First-principles data

We ran r2SCAN on an In atom (with a share of the trapped electrons; neighbours O at 2.09, 2.14 and 2.19 Å; nearest metal Ga at 3.04 Å; 4.76 Å from the defect) at an O vacancy holding one H (charge -1; as H on metal; the missing O was bonded to 1 In and 2 Zn; nearest metals Zn at 1.8 Å, Zn at 2.0 Å, In at 2.1 Å, In at 3.3 Å and Ga at 3.4 Å) in amorphous In-Ga-Zn-O (In:Ga:Zn = 3:1:2) (remark: such values missed their lab check, which had only other elements; a learned potential made the glass; it may ionize in a larger cell; metals trap two of the electrons, and in HSE06 such forms are almost never as stable as charge +1) and found that its quadrupole coupling C_Q of ¹¹⁵In is -270 MHz and its field-gradient asymmetry η is 0.57.

We ran r2SCAN on the Zr-F complex formed by replacing two Cu atoms with one Zr and one F in Cu [Fm-3m] (108-site supercell, 4.24 Å apart, on lattice sites 3.57 Å apart, sharing no host neighbours) (remark: this method missed its lab check on indium's pairs in Cu and Ag; the interaction reaches far, so further shells and periodic images may matter) and found that its binding energy (positive if they attract) is -0.103 eV.

When [Co(C2H4NO2)3]⁻(aq) (octahedral, quartet, ligand bound by 3 amine N and 3 carboxyl O; ligand, in any protonation state: glycinate) is calculated with ωB97M-V/SMD//B3LYP-D4 with 12 explicit outer waters, the total intrinsic atomic orbital charge on the outer waters is -0.50 e.

When a single W adatom on Pt(1 ML, pseudomorphic)/Ir(111) is calculated with PBEsol (remark: the same calculation in r2SCAN+rVV10 missed its lab check on metal adatoms; the added element's arrangement is assumed), the adsorption energy from the free atom (negative if bound) is -5.642 eV.